First-principles data

DD-RSH-CAM predicts that S on Sb's site in GaAlSb2 (P-4m2) (an ordered alloy) (remark: this method missed its lab check) has a highest thermodynamically stable charge state of 1 e and a minimum stable charge state of 0.00 e.

DD-RSH-CAM predicts that Cl on the Te site (Cl_Te) in BiSbTe3 (P2/m) (ordered alloy, 1e site, first shell of 2 Sb and 4 Bi atoms, mean neighbour distance 3.23 Å) (remark: a further charge may be stable; this method missed its lab check) has a highest thermodynamically stable charge state of 1 e and a minimum stable charge state of 0.00 e.

r2SCAN with HSE06 band edges predicts that Al on the Zn site (Al_Zn) in Zn3MgSe4 (P-43m) (alloy with an ordered atomic arrangement) (remark: this method missed its lab check) has a highest thermodynamically stable charge state of 1 e and a minimum stable charge state of 0.00 e.

r2SCAN+rVV10 with HSE06 band edges gives F on the Se site (F_Se) in paraguanajuatite (Bi2Se3) (6c Wyckoff site, 3 Bi neighbors, mean distance 2.85 Å) (remark: a further charge may be stable; this method missed its lab check) a highest thermodynamically stable charge state of 1 e and a minimum stable charge state of 0.00 e.

r2SCAN with HSE06 band edges predicts that Ca on Ti's site in rhombohedral BaTiO3 (R3m) (remark: a further charge may be stable) has a highest thermodynamically stable charge state of 0.00 e and a minimum stable charge state of -2 e.

r2SCAN+rVV10 with HSE06 band edges gives Ca on the Al site (Ca_Al) in Al4Sb3As (P-43m) (alloy with an ordered atomic arrangement) (remark: this method missed its lab check) a highest thermodynamically stable charge state of 0.00 e and a minimum stable charge state of -1 e.

r2SCAN with HSE06 band edges predicts that As on Sn's site in Zn2SnO4 (P4122) (remark: a further charge may be stable; this method missed its lab check) has a highest thermodynamically stable charge state of 1 e and a minimum stable charge state of 0.00 e.

DFT-HSE06 gives Ti at an interstitial site (Ti_i) in Zn4SeS3 (P-43m) (alloy with an ordered atomic arrangement) (remark: a lower state may be missing; a charge may not be stable; a further charge may be stable; this method missed its lab check) a highest thermodynamically stable charge state of 3 e.

DD-RSH-CAM predicts that Se on As's site in Al2SbAs (P-4m2) (an ordered alloy) (remark: this method missed its lab check) has a highest thermodynamically stable charge state of 1 e and a minimum stable charge state of 0.00 e.

r2SCAN with HSE06 band edges predicts that Pd on the Ge site (Pd_Ge) in zinc-blende GeSi has a highest thermodynamically stable charge state of 1 e.

r2SCAN+rVV10 with HSE06 band edges predicts that Nb on Zn's site in MgZnSe2 (P-4m2) (an ordered alloy) (remark: a charge may not be stable) has a highest thermodynamically stable charge state of 3 e.